{"formula": "Mg₃S₂Se", "sg": "No. 186", "xc": "DFT-r2SCAN", "theoretical smallest direct gap [eV]": 3.579}
{"formula": "C6H8O4", "sg": "P1", "case": "+2.4% biaxial strain in the (010) plane", "xc": "DFT (LDA)", "theoretical smallest direct gap [eV]": 3.338}
{"formula": "SnSiN2", "sg": "Ima2", "case": "at 5 GPa", "xc": "TASK", "theoretical smallest direct gap [eV]": 2.045}
{"formula": "Ca₂Al₂Te₅", "sg": "No. 164", "xc": "MS-PBEl", "theoretical smallest direct gap [eV]": 0.798}
{"formula": "SrH2S2", "sg": "P-3m1", "xc": "vdW-DF", "theoretical smallest direct gap [eV]": 3.796}
{"formula": "Al₅P₂Bi₃", "sg": "No. 44", "xc": "TASK", "theoretical smallest direct gap [eV]": 0.717}
{"formula": "SrAuO2", "sg": "C2/m", "case": "-0.5% uniaxial strain along [010]", "xc": "GW (G0W0@LDA)", "theoretical smallest direct gap [eV]": 3.249}
{"formula": "Pb₃MoO₆", "sg": "No. 12", "case": "(001) plane strained biaxially by -1%", "xc": "HSE12s", "theoretical smallest direct gap [eV]": 2.090, "median energy of the optical transitions [eV]": 5.822}